Within HSE06 on r2SCAN geometries, Au dopant on the Si lattice site at the positive (interstitial) Frank partial in Si (elemental silicon) in Fd$\bar{3}$m, no. 227 (Burgers vector 1/3⟨111⟩, line along ⟨110⟩, fault plane (111), core structure: 5/7 ring, with every atom fourfold, one defect per 15.4 Å of line) (remark: the same calculation in r2SCAN missed its lab check) is found to have a dislocation binding energy with the Fermi level at the middle of the band gap, positive if attractive, defect charge 0 in the bulk and -1 at the dislocation core of 2.18 eV and a defect–dislocation binding energy for q = -1, positive for attraction of 2.28 eV.